First-principles data

formula & space group & case & method & result \\
\hline
Ti₃GeO & Pm3̄m & - & PBEsol+DMFT & largest long-lived d-shell local moment in the paramagnetic state 0.432 μB; largest instantaneous d-shell magnetic moment 1.653 μB; QP mass enhancement 1.470 \\
Fe₂CoB₂ & Immm & at 15 GPa & PBEsol+DMFT & largest long-lived d-shell local moment in the paramagnetic state 0.739 μB; largest instantaneous d-shell magnetic moment 1.873 μB; QP mass enhancement 1.850 \\
Fe₅Ge₂ & Ibam & +1% biaxial strain in the (001) plane & PBEsol+DMFT & largest long-lived d-shell local moment in the paramagnetic state 2.014 μB; largest instantaneous d-shell magnetic moment 2.423 μB \\
V4CrMn & P4/mmm & -1.2% biaxial strain in the (100) plane & PBEsol+DMFT & largest long-lived d-shell local moment in the paramagnetic state 0.207 μB; largest instantaneous d-shell magnetic moment 1.923 μB; QP mass enhancement 1.247 \\
MnCu₁₄Al & P4/mmm & - & PBEsol+DMFT & largest long-lived d-shell local moment in the paramagnetic state 3.523 μB; largest instantaneous d-shell magnetic moment 3.651 μB \\
MnNi₅Ga₄ & P4/mmm & at 10 GPa & PBEsol+DMFT & largest long-lived d-shell local moment in the paramagnetic state 3.491 μB; largest instantaneous d-shell magnetic moment 3.652 μB \\
CoNi₃Cu₄ & P4̄m2 & - & PBEsol+DMFT & largest long-lived d-shell local moment in the paramagnetic state 1.407 μB; largest instantaneous d-shell magnetic moment 1.750 μB; QP mass enhancement 3.968 \\
Ti₃Ru₄Zn & R3̄m & - & PBEsol+DMFT & largest long-lived d-shell local moment in the paramagnetic state 0.074 μB; largest instantaneous d-shell magnetic moment 1.556 μB; QP mass enhancement 1.117 \\
ScNi7O12 & Im-3 & - & PBEsol+DMFT & largest long-lived d-shell local moment in the paramagnetic state 1.121 μB; largest instantaneous d-shell magnetic moment 1.437 μB \\
Hf₂MnNi₂ & Immm & - & PBEsol+DMFT & largest long-lived d-shell local moment in the paramagnetic state 3.003 μB; largest instantaneous d-shell magnetic moment 3.279 μB \\
gupeiite (Fe₃Si) & - & -1.2% uniaxial strain along [001] & PBEsol+DMFT & largest long-lived d-shell local moment in the paramagnetic state 2.285 μB; largest instantaneous d-shell magnetic moment 2.567 μB \\
Co₂CuAl & P4/mmm & - & PBEsol+DMFT & largest long-lived d-shell local moment in the paramagnetic state 0.405 μB; largest instantaneous d-shell magnetic moment 1.417 μB; QP mass enhancement 1.715 \\